P63mc CdSe(0001)A on P-3m1 TiS2(0001); r2SCAN+rVV10; work of separation: 0.416 J/m²; shortest distance across: 2.14 Å; interface dipole: -0.838 eV
Pbam Y4C5(110) on P-1 Ca2V2O7(101); r2SCAN+rVV10 (remark: this method failed a lab check: work of separation); work of separation: 1.33 J/m²
tetragonal HgCdTe2(001) [zincblende (100)] with a fcc Cu(100) overlayer; r2SCAN+rVV10 (remark: this method failed a lab check: work of separation); work of separation: 1.14 J/m²
rhombohedral Ti2O3(0001) with a hexagonal LaCu2(0001) overlayer; r2SCAN+rVV10; work of separation: 1.95 J/m²; shortest distance across: 2.38 Å; contact potential: -0.778 eV